DFT results

At the DFT-r2SCAN level, AgBa<sub>4</sub> (I4/m) shows a magnetization M of 0.0 μB per atom.
According to DFT-r2SCAN, AlZr<sub>2</sub>Si<sub>2</sub> (Immm) has an average Bader charge of Zr of 1.35 e, an average Bader charge of Al of 1.16 e and an average Bader charge of Si of -1.93 e.
According to DFT-r2SCAN, PdFrH<sub>2</sub> (Cmcm) has a volume of 23 Å³ per atom.
According to DFT-r2SCAN, Cu<sub>2</sub>SrSe<sub>2</sub> (I4/mmm) has a m* of holes parallel to the (001) plane of 2.7 m0 and a m*<sub>h</sub>,∥c of 1.2 m0.
According to DFT-HSE06, YTb<sub>2</sub>Tl<sub>3</sub>Te<sub>6</sub> (C2/m) (remark: 4f levels left out) has a computed E<sub>g</sub>^dir of 1.65 eV, a computed fundamental gap including spin–orbit effects of 0.84 eV and a computed direct band gap with SOC of 1.41 eV.
According to DFT-r2SCAN, Bi<sub>3</sub>Zr<sub>5</sub>N (P6<sub>3</sub>/mcm) has a Bader volume averaged over Zr sites of 16.5 Å3, a Bader volume averaged over Bi sites of 31.2 Å3 and a Bader volume averaged over N sites of 12.8 Å3.
According to DFT-r2SCAN, Zn<sub>2</sub>Rh<sub>3</sub>Ge (P-3m1) has an average Bader charge of Rh of -0.50 e, an average Bader charge of Zn of 0.52 e and an average Bader charge of Ge of 0.45 e.
According to DFT-r2SCAN, AlNiLa<sub>3</sub>S<sub>7</sub> (P6<sub>3</sub>) has a d<sub>NN</sub>(Al–S) of 2.22 angstrom, a d<sub>NN</sub>(Ni–S) of 2.45 angstrom and a d<sub>NN</sub>(La–S) of 2.89 angstrom.
At the DFT-r2SCAN level, PdNi<sub>2</sub>Sc<sub>6</sub> (Immm) shows an ε<sub>2</sub> at 0.5 eV excluding the intraband (Drude) term of 71, an ε<sub>2</sub> at 0.75 eV excluding the intraband (Drude) term of 42, an ε<sub>2</sub> at 1 eV excluding the intraband (Drude) term of 30, an ε<sub>2</sub> at 1.25 eV excluding the intraband (Drude) term of 31, an ε<sub>2</sub> at 1.5 eV excluding the intraband (Drude) term of 27 and an ε<sub>2</sub> at 2 eV excluding the intraband (Drude) term of 20.
According to DFT-r2SCAN, Al<sub>4</sub>Ti<sub>2</sub>Zr (I4/mmm) has an average Bader charge of Zr of 1.27 e, an average Bader charge of Ti of 0.87 e and an average Bader charge of Al of -0.75 e.
According to r2SCAN+rVV10, LaMg3Sb3 (R-3) has a modulus of rigidity (G) of 26.7 GPa, a Young's modulus of 66.4 GPa, a Poisson ratio of 0.24, a crystallographic density D<sub>x</sub> of 4.44 g/cm^3, a bulk modulus −V(∂P/∂V) of 42.9 GPa and a universal anisotropic index of 0.28.
According to r2SCAN+U, CuMg(SO4)2 (P21/c) has a magnetization M of 0.0 μB per atom.
According to DFT-r2SCAN, ordered MnAs<sub>0.5</sub>P<sub>0.5</sub> (Pmma) has a volume of 16 Å³ per atom.
At the DFT-r2SCAN level, Pt<sub>3</sub>PdY<sub>2</sub>Si<sub>4</sub> (P-4m2) shows a modulus of rigidity (G) of 54.1 GPa, a Young's modulus of 146 GPa, a Poisson ratio of 0.35, a crystallographic density D<sub>x</sub> of 9.51 g/cm^3, a bulk modulus −V(∂P/∂V) of 162 GPa and a universal anisotropic index of 0.61.
At the DFT-r2SCAN level, BiAg<sub>5</sub>Ba<sub>2</sub>S<sub>6</sub> (C2/m) shows an E_above_hull of 0.0 meV per atom, a cohesive energy E<sub>c</sub> of 3.62 eV per atom, a crystallographic density D<sub>x</sub> of 6.08 g/cm^3 and a ΔH<sub>f</sub> (incl. SOC) of -0.850 eV per atom.
According to DFT-r2SCAN, Sr<sub>2</sub>As<sub>2</sub>O<sub>7</sub> (C2/m) has a C<sub>46</sub> of 22.9 GPa.